Computed values

When ErPtSb (F-43m) is calculated with HSE12 (remark: doubtful), the computed E$_g$ is 0.81 eV.
We ran M06-SX on BaO$_9$Sr$_2$W$_2$ (R3m) and found that its computed E$_g$ is 4.65 eV.
When CaIn$_2$Mg$_2$N$_4$ (Cm) is calculated with HSE06, the computed E$_g$ is 1.65 eV.
We ran HISS on AgGaSrZn (R3m) (at the lattice parameters of SrPdZnGa) and found that its computed E$_g$ is 0.00 eV.
We ran HSEsol on Pd2CuIn (P4/mmm) and found that its computed E$_g$ is 0.00 eV.
We ran HSE06 on CN$_5$Zr$_6$ (P-3m1) and found that its computed E$_g$ is 0.00 eV.
When AgPd$_5$Si (P4/mmm) is calculated with HSE06, the computed E$_g$ is 0.00 eV.
When A15 V3Ir (Pm-3n) (-3% uniaxial strain along [001]) is calculated with r2SCAN, the computed E$_g$ is 0.00 eV. When unstrained V3Ir (A15, Pm-3n) is measured, the band gap is 0 eV (a metal, no gap).
When tetragonal O$_3$PbTi (applied [001]–[100] shear of +1.5%) is calculated with r2SCAN, the computed E$_g$ is 2.15 eV.
When AsLaPt (P-6m2) is calculated with WC, the computed E$_g$ is 0.00 eV.
When Cu$_5$InTe (P4/mmm) is calculated with OFR2, the computed E$_g$ is 0.00 eV.
When CuMoNi (I4mm) is calculated with PBEsol, the computed E$_g$ is 0.00 eV.
When Ca$_2$S$_2$Se$_2$Si (Cc) is calculated with r2SCANh, the computed E$_g$ is 3.84 eV.
When PbS$_2$Sn (P-3m1) is calculated with HISS+SOC, the computed E$_g$ is 0.00 eV. As measured, PbS2Sn (Pnma) has an optical gap of 1.05 eV.
When γ-BrH$_4$N ([100] axis strained uniaxially by +0.75%) is calculated with HSE06+D3, the computed E$_g$ is 5.65 eV.
When AuGa$_6$La (P4/mmm) is calculated with r2SCAN+SOC, the computed E$_g$ is 0.00 eV.
When Au$_4$Y (I4/mmm) is calculated with HSE06, the computed E$_g$ is 0.00 eV.
When Pt$_2$SbTi$_2$Tl (I-42d) is calculated with DD-RSH-CAM, the computed E$_g$ is 0.92 eV.
We ran HSE06 on cubic AsGa and found that its computed E$_g$ is 1.39 eV. In the lab, AsGa (F-43m) shows a band gap of 1.42 eV (zincblende, 298 K).
We ran r2SCAN+D3(BJ) on In$_4$N$_3$Sb (P3m1) and found that its computed E$_g$ is 0.00 eV.
We ran HSE06 on Cs2SnBrCl3I2 (Fmm2) and found that its computed E$_g$ is 2.33 eV.
We ran PBEsol on Fe$_3$S$_4$ (Fd-3m) (pressurized to 5 GPa) (remark: doubtful) and found that its computed E$_g$ is 0.00 eV.
When Cu$_4$SbSn (P4/mmm) is calculated with HSE06, the computed E$_g$ is 0.00 eV.
We ran HSE06 on Ba2GeTe5 (Cm) (remark: doubtful) and found that its computed E$_g$ is 0.88 eV.